crystal & case & functional & remark & thermochemical threshold at 0 K [eV] \\
\hline
gas-phase dissociative ionization e⁻ + PtHMe(cod) → PtH(cod)⁺ + CH3 + 2 e⁻ & cod: 1,5-cyclooctadiene & ωB97M-V//ωB97X-D3(BJ) & not checked against measurements & 9.17 \\